First-principles data

Substitutional V on the Mo site at the 1/2⟨111⟩ screw dislocation in Mo in Im-3m (b = 1/2⟨111⟩, line direction ⟨111⟩, defect spacing of 8.1 Å along the line) was studied in PBEsol, where its dNN(V) at the dislocation core equals 2.64 Å, its Loewdin partial charge of the vanadium atom at the dislocation core equals 0.31 e, its core-centre distance of the minimum-energy site equals 10.4 Å and its percentage excess in Voronoi volume at its preferred site in the pristine core equals -0.2 %.